{"formula": "MgAs4", "sg": "P21/c", "xc": "PBEsol+D3", "theoretical bandgap energy [eV]": 0.00}
{"formula": "Pb₂HfGeO₈", "sg": "Cmm2, no. 35", "xc": "DFT-PBEsol", "θ_D^el [K]": 422.5}
{"formula": "AsSeBr", "sg": "P3m1, no. 156", "xc": "HLE16", "hole effective mass m_h* harmonically averaged over directions [mₑ]": 1.135}
{"formula": "3R-WSe₂", "xc": "rev-vdW-DF2", "theoretical density [g/cc]": 9.157, "mean nearest-neighbor separation [Å]": 2.544, "lattice parameter a [Å]": 3.305, "unit-cell edge length c [Å]": 19.66, "mean Se-site bond distance (CN = 3) [Å]": 2.544, "experiment": "WSe2 (P63/mmc): density 9.2 g/cm³"}
{"formula": "CuAu-ordered CuGaS2", "sg": "P-4m2", "xc": "DFT-r2SCAN", "effective mass of electrons [mₑ]": 0.17, "experiment": "CuGaS2 (I-42d): electron mass 0.13 m_e (phase-shift-difference)"}
{"formula": "Al₂In₂N₃Sb", "sg": "Pm, no. 6", "xc": "DFT-HSE06", "theoretical bandgap energy [eV]": 0.00}
{"formula": "Sn₈AuAg", "sg": "C222, no. 21", "case": "-2% isotropic strain within the (100) plane", "xc": "BEEF-vdW", "remark": "doubtful: it relaxed to a cell whose proportions differ from the given one's by over 8%", "N(E) within ~0.2 eV of E_F [states/eV per atom]": 0.505, "ΔE vs. the undeformed cell [meV/atom]": 3.436, "half-trace of the in-plane stress tensor (compression negative) [GPa]": -0.873}
{"formula": "α-W₂C", "sg": "P3̄m1, no. 164", "xc": "DFT-r2SCAN", "N(E) within ~0.2 eV of E_F [states/eV per atom]": 0.456, "average band velocity magnitude at E_F [10⁵ m/s]": 7.081}
{"formula": "Zr3S4Te2", "sg": "P-3m1", "xc": "r2SCAN+rVV10", "atomic volume [Å^3/atom]": 25.5}
{"formula": "ordered CaTe₀.₂Se₀.₈", "sg": "Immm, no. 71", "xc": "DFT-HSE06", "theoretical bandgap energy [eV]": 2.61}
{"formula": "Ag₃RbTe₂", "sg": "P3̄m1, no. 164", "xc": "r2SCAN+D4", "remark": "without LO-TO splitting", "highest-frequency Γ mode without LO–TO splitting [cm⁻¹]": 227}
{"formula": "Ga₄La₄O₄Se₃S₅", "sg": "Pm, no. 6", "xc": "DFT-PBEsol", "remark": "doubtful", "hole effective mass m_h* harmonically averaged over directions [mₑ]": 0.530}